First-principles data

compound  symmetry  case  functional  remark  result
Ta<sub>2</sub>W<sub>3</sub>MoN<sub>6</sub>  #8  neutral N-site vacancy (next to 1 Ta and 5 W), 36-atom simulation cell  HSE12s  -  density of states N(E) averaged over approximately E<sub>F</sub> ± 0.4 eV 0.310 states/eV per atom
TlPO<sub>3</sub> (thallium(I) metaphosphate)  #14  (001) surface plane, slab thickness = 6.0 Å  hybrid DFT (HSE06)  -  ⟨d<sub>NN</sub>⟩ 1.759 Å; height difference between the highest and lowest nuclei in the film 4.107 Å; minimum distance between any two atoms 1.476 Å
TiNbRu<sub>2</sub>  #123  vanadium atom occupying a Nb lattice site, 1-in-8 replacement  hybrid DFT (HSE06)  doubtful: the cells may differ in a second way, such as a distortion that only some of them made, so their differences needn't come from the stated change  density of states N(E) averaged over approximately E<sub>F</sub> ± 0.4 eV 0.564 states/eV per atom
YSc<sub>5</sub>AlN<sub>7</sub>  #8  P atom occupying a N lattice site (site 2 of 7), 1-in-14 replacement  DFT (r2SCAN)  -  substitution energy 2.16 eV
In2PAs  Pca21  (100) surface, 10.9 Å film  HSEsol  -  theoretical band-gap energy 1.04 eV
Ta<sub>2</sub>NbMoCo<sub>2</sub>  #42  -  hybrid DFT (HSE06)  -  theoretical band-gap energy 0.00 eV
Ir<sub>3</sub>ZnGa<sub>2</sub> (110) surface  #123  slab thickness = 8.5 Å  DFT (r2SCAN)  -  WF 5.09 eV
In<sub>2</sub>AsSb  #26  -  DFT (PBEsol)  -  theoretical energy separation between the highest filled and lowest empty states 0.000 eV
BaNiGe  Cmce  (001) surface, 7.7 Å film  DFT (PBEsol)  -  density of states N(E) averaged over approximately E<sub>F</sub> ± 0.2 eV 0.869 states/eV per atom
IrPdGe  #129  -  WC  -  density of states N(E) averaged over approximately E<sub>F</sub> ± 0.2 eV 0.656 states/eV per atom
BaPd4SnP2  P4/mmm  neutral Pd vacancy, 32-atom cell  HSE03  -  density of states N(E) averaged over approximately E<sub>F</sub> ± 0.4 eV 0.464 states/eV per atom
Mg<sub>2</sub>LaPt  #63  -  r²SCAN+SOC  -  density of states N(E) averaged over approximately E<sub>F</sub> ± 0.4 eV 0.537 states/eV per atom
D019 MoIr<sub>3</sub>  -  Ca atom occupying an Ir lattice site, 1-in-18 replacement  hybrid DFT (HSE06)  -  density of states N(E) averaged over approximately E<sub>F</sub> ± 0.4 eV 0.512 states/eV per atom
YGaF<sub>6</sub> (001) surface  #225  slab thickness = 12.2 Å  hybrid DFT (HSE06)  -  IP 10.12 eV
Mg<sub>2</sub>Cd<sub>3</sub>S<sub>4</sub>Te  #160  neutral Mg-site vacancy (next to 1 S and 3 Te), 40-atom simulation cell  DFT (r2SCAN)  -  average outward breathing displacement of the defect's nearest neighbours -0.206 Å; maximum atomic displacement in the host lattice 0.231 Å
BeZnS2  -  (11-20) film, about 7 Å thick ({110} on the underlying cubic axes), with O for the outermost S  HSE03  -  theoretical band-gap energy 3.60 eV
K<sub>2</sub>B<sub>2</sub>S<sub>7</sub>  #2  -  hybrid DFT (HSE06)  -  theoretical widest band gap in the vicinity of the Fermi level 3.761 eV; theoretical energy separation between the highest filled and lowest empty states 3.761 eV
Ca<sub>2</sub>Br<sub>3</sub>Cl  #6  -  r²SCAN+rVV10  -  theoretical widest band gap in the vicinity of the Fermi level 5.097 eV; theoretical energy separation between the highest filled and lowest empty states 5.097 eV
Sc4IrCu2Zn  R-3m  (10-10) surface, 5.3 Å film  hybrid DFT (HSE06)  -  theoretical band-gap energy 0.00 eV
Ba<sub>2</sub>TaRuO<sub>6</sub>  #225  Sb atom occupying a Ta lattice site, 1-in-4 replacement  DFT-LDA  -  density of states N(E) averaged over approximately E<sub>F</sub> ± 0.4 eV 0.453 states/eV per atom; spin polarization near the Fermi level -19.78 %; total spin magnetic moment of the cell 2.608 μ_B; maximum site-projected spin moment 0.517 μ_B
MgCdAgInS<sub>4</sub>  #8  -  PBEsol+D3(BJ)  doubtful: it includes the strain energy of another functional's geometry  E<sub>mix</sub> (ref. Mg<sub>2</sub>AgInS<sub>4</sub> and Cd<sub>2</sub>AgInS<sub>4</sub>, both Cm) 0.729 meV/atom
Ni2Cu  C2/c  (100) surface, 9.5 Å film  hybrid DFT (HSE06)  doubtful: the cells may be in different spin or electronic states, so their differences needn't come from the stated change  magnetization M 0.63 μB per atom
Ir<sub>3</sub>Rh  -  thin (111)-oriented layer, thickness t ≈ 9 Å  DFT (r2SCAN)  doubtful  density of states N(E) averaged over approximately E<sub>F</sub> ± 0.2 eV 1.095 states/eV per atom
BaAs<sub>2</sub>P (001) surface  #12  slab thickness = 9.0 Å  HSEsol  -  theoretical band-gap energy 0.47 eV